First-principles data

[ωB97M-V//r2SCAN+rVV10] α-cristobalite SiO2(101) with 4.9 single silanols per nm², reaction Hf-O-H* + SiCl4 → Hf-O-SiCl3* + HCl (next cycle's ligand exchange; following O-H* + HfCl4 → O-HfCl3* + HCl and then O-HfCl3* + H2O → O-HfCl2(OH)* + HCl and then O-HfCl2(OH)* + H2O → O-HfCl(OH)2* + HCl and then O-HfCl(OH)2* + H2O → O-Hf(OH)3* + HCl; the grafted Hf is bonded to one O and one OH of the surface), 1.63 nm² cell (remark: r2SCAN+rVV10 missed its lab check on barriers): transition-state energy relative to the separated reactants = -0.20 eV